Calculated properties

We ran rSCAN on V2WSi2 [P4/mbm] and found that its N(E) within ~0.2 eV of EF is 0.704 states/eV per atom.

We ran HSE06 on Pd3Cu [I4/mmm] and found that its N(E) within ~0.2 eV of EF is 0.728 states/eV per atom and its ⟨vF⟩ is 4.065 10⁵ m/s.

We ran AM05 on YZrZn4 [F-43m] (fixed YZrAl4 cell) and found that its N(E) within ~0.2 eV of EF is 1.257 states/eV per atom.

When V2Fe [P-3m1] is calculated with r2SCAN, the N(E) within ~0.2 eV of EF is 0.449 states/eV per atom.

When KF2 [I4/mmm] is calculated with HSE06, the N(E) within ~0.2 eV of EF is 1.279 states/eV per atom and the ⟨vF⟩ is 1.054 10⁵ m/s.

When SrNiSi [P4/nmm] (-0.5% biaxial strain in the (001) plane) is calculated with PBEsol, the N(E) within ~0.2 eV of EF is 0.593 states/eV per atom, the energy difference ΔE with respect to the unstrained lattice is 0.294 meV/atom and the direction-averaged in-plane stress σip (positive for tension) is -0.464 GPa.

We ran HISS on CdY2Ag [P4/mmm] (+1.2% biaxial strain in the (001) plane) and found that its N(E) within ~0.2 eV of EF is 0.516 states/eV per atom, its ⟨vF⟩ is 6.073 10⁵ m/s, its energy difference ΔE with respect to the unstrained lattice is 2.673 meV/atom and its direction-averaged in-plane stress σip (positive for tension) is 1.530 GPa.

We ran PBEsol on Ag2GeSe2Te [Imm2] and found that its N(E) within ~0.2 eV of EF is 0.099 states/eV per atom, its polycrystalline shear modulus in the Voigt-Reuss-Hill approximation is 14.37 GPa, its Hill-averaged Young's modulus is 39.58 GPa, its Poisson's ratio (Voigt–Reuss–Hill average) is 0.377, its longitudinal wave velocity of the polycrystalline aggregate is 3.502 km/s and its transverse wave speed cT in a polycrystalline solid is 1.555 km/s.

When barium metaplumbate [R3m] is calculated with PBEsol, the N(E) within ~0.2 eV of EF is 0.376 states/eV per atom.

When MgTa2Sn [P4/mmm] is calculated with HSE06, the N(E) within ~0.2 eV of EF is 0.336 states/eV per atom and the ⟨vF⟩ is 5.723 10⁵ m/s.

When MoCu3 [Pmm2] is calculated with HSE06, the N(E) within ~0.2 eV of EF is 0.450 states/eV per atom and the ⟨vF⟩ is 3.979 10⁵ m/s.

When TiNb2Si6 [C222] is calculated with LDA, the N(E) within ~0.2 eV of EF is 0.259 states/eV per atom.

We ran BLYP on Ag3AsSe4 [P-43m] (remark: doubtful) and found that its N(E) within ~0.2 eV of EF is 0.614 states/eV per atom.

We ran rVV10 on gallium arsenide [P4/nmm] and found that its N(E) within ~0.2 eV of EF is 0.280 states/eV per atom and its ⟨vF⟩ is 4.256 10⁵ m/s.

We ran LDA on Ir2NiPt2 [R-3m] and found that its N(E) within ~0.2 eV of EF is 1.419 states/eV per atom, its spin polarization P close to the Fermi level is -17.91 % and its maximum local spin moment is 0.395 μB.

When Zr2MgAl [Cmmm] is calculated with HSE06, the N(E) within ~0.2 eV of EF is 0.552 states/eV per atom.

We ran HSE03 on Li8Al [I4/mmm] (fixed Ag8Al cell) (remark: doubtful) and found that its N(E) within ~0.2 eV of EF is 0.339 states/eV per atom.

When Co2NiAl [P4/mmm] (under 3 GPa) is calculated with WC, the N(E) within ~0.2 eV of EF is 1.181 states/eV per atom, the ⟨vF⟩ is 1.899 10⁵ m/s, the spin polarization P close to the Fermi level is -72.18 % and the maximum local spin moment is 1.358 μB.

When HfV3Ga2N2 [P3m1] is calculated with optPBE-vdW, the N(E) within ~0.2 eV of EF is 0.727 states/eV per atom.

We ran r2SCAN on InPSnS [R3m] and found that its N(E) within ~0.2 eV of EF is 0.155 states/eV per atom and its ⟨vF⟩ is 4.926 10⁵ m/s.

We ran r2SCAN on rutile molybdenum dioxide [P42/mnm] and found that its N(E) within ~0.2 eV of EF is 0.203 states/eV per atom, its spin polarization P close to the Fermi level is 100 % and its maximum local spin moment is 1.364 μB.

When MgPt2Si2 [C2/m] is calculated with WC, the N(E) within ~0.2 eV of EF is 0.276 states/eV per atom, the orientationally averaged unscreened plasma frequency is 4.424 eV and the orientationally averaged ρλ figure of merit is 17.91 10⁻¹⁶ Ω m².

We ran HSE06 on B2Al3P3Sb2 [R3m] and found that its N(E) within ~0.2 eV of EF is 0.063 states/eV per atom.

When La2SnN [R-3m] is calculated with HSE06, the N(E) within ~0.2 eV of EF is 0.284 states/eV per atom and the ⟨vF⟩ is 5.893 10⁵ m/s.